Simulation summary

At the r²SCAN level, interstitial N (Nᵢ) diffusion in RuO₂ in P4₂/mnm (N on the O site with that atom kicked out in the ground state, at the highest saddle point for 3D diffusion, where N has 2 O and 2 Ru neighbors) (remark: run without spin, though r2SCAN would give the crystal moments) shows a d_min(N-O) of 1.73 angstrom, a d_min(N-Ru) of 1.87 angstrom, a d(N–nearest ideal O site) of 1.28 angstrom and a N hop length of 1.42 angstrom.